We ran PET-OMat-S+D3(BJ) (machine-learned potential) on monoclinic Br5 Cl1 Ti3 [Cm] and found that its shear modulus (Hill average) is 21.50 GPa, its Young's modulus (Hill average) is 53.58 GPa, its highest zone-centre vibration of the computed cell is 336.2 cm⁻¹, its energy of mixing from TiCl2 and TiBr2 in the R3m structure is 3.449 meV/atom and its Poisson's ratio (Hill average) is 0.246.

We ran DFT (r2SCAN) on orthorhombic Co5 Ta3 Ti3 W1 [Imm2] and found that its density of states within about 0.4 eV of the Fermi level is 0.642 states/eV per atom, its spin polarisation near the Fermi level is 64.16 % and its largest spin moment on one atom is 1.430 μB.

When tetragonal Fe1 Na1 P1 [P4/nmm] is calculated with optPBE-vdW, the density of states within about 0.2 eV of the Fermi level is 0.382 states/eV per atom.

We ran r2SCAN+D3(BJ) on Hg substituting for Al in AlSCl [P21/m] (1 in 8) and found that its net spin moment of the cell is 1 μB and its largest spin moment on one atom is 0.499 μB.